Simulation summary

HSE gives AuPtMg2Ba [I4mm] a density of states within about 0.2 eV of the Fermi energy of 0.363 states/eV per atom.